Calculated properties

We ran PBEsol on NiPt in R-3m and found that its room-temperature resistivity is 4 uOhm cm.
We ran r2SCAN on TaRh3Al2 in P4/mmm and found that its room-temperature resistivity is 8 uOhm cm.
When CaIrSn2 in Cmcm is calculated with PBEsol+SOC, the room-temperature resistivity is 27 uOhm cm.
We ran r2SCAN on ZrNiAl-type TbPdAl and found that its room-temperature resistivity is 39 uOhm cm.